Computed values

- one H2 molecule on free-standing graphene with a 16-atom hole (four rings, fused as in pyrene) whose 10 rim atoms are replaced by O, at the transition state for passing through: r2SCAN+rVV10 highest harmonic normal-mode frequency of the guest with all host atoms fixed 4415 cm^-1, harmonic wavenumber of the guest with the sheet held still (4th highest mode, negative if imaginary) -125 cm-1, harmonic wavenumber of the guest with the sheet held still (5th highest mode, negative if imaginary) -146 cm-1, imaginary wavenumber along the reaction path (frozen sheet) 199 cm^-1
- one Cl atom on free-standing monolayer 1H-MoS2 with two S vacancies, one in each face and as close as they can be, where the atom lands: r2SCAN+rVV10 highest harmonic normal-mode frequency of the guest with all host atoms fixed 282 cm^-1, 2nd highest guest harmonic frequency in the rigid-sheet approximation 278 cm^-1, wavenumber of the guest's 3rd highest vibration in the harmonic approximation (sheet immobilized) 274 cm^-1
- one F atom on free-standing monolayer 1H-WSe2 with two Se vacancies, one in each face and as close as they can be, where the atom lands: r2SCAN+rVV10 highest harmonic normal-mode frequency of the guest with all host atoms fixed 381 cm^-1, 2nd highest guest harmonic frequency in the rigid-sheet approximation 313 cm^-1, wavenumber of the guest's 3rd highest vibration in the harmonic approximation (sheet immobilized) 279 cm^-1
- one Br guest atom on suspended monolayer graphene with a V2 vacancy in which the 4 rim carbons are replaced by O, at the TS for diffusion through the layer: r2SCAN+rVV10 (remark: bonds of the sheet break open) highest harmonic normal-mode frequency of the guest with all host atoms fixed 332 cm^-1, 2nd highest guest harmonic frequency in the rigid-sheet approximation 187 cm^-1